compound & space group & method & remark & theoretical E$_{g}$ (with SOC) [eV] \\
\hline
Nb5ZnSn3 & P63/mcm & DFT (r2SCAN) & - & 0.00 \\
Sn$_{3}$As$_{2}$Te$_{6}$ & P$\bar{3}$ & hybrid DFT (HSE06) & - & 0.00 \\
Hf3Mn8Al & P3m1 & DFT (r2SCAN) & - & 0.00 \\
Sn$_{2}$GaAu$_{4}$Sb & P2/m & hybrid DFT (HSE06) & - & 0.00 \\
Bi$_{6}$In$_{5}$Ba$_{4}$ & Cmc2$_{1}$ & r2SCAN+rVV10 & - & 0.00 \\
Ag$_{3}$Pt$_{2}$Sc$_{4}$ & P$\bar{3}$m1 & DFT (r2SCAN) & - & 0.00 \\
Ru$_{3}$HfSc$_{2}$Ge$_{3}$ & Amm2 & DFT (r2SCAN) & - & 0.00 \\
DyAuIn & P-62m & DFT (r2SCAN) & 4f levels left out & 0.00 \\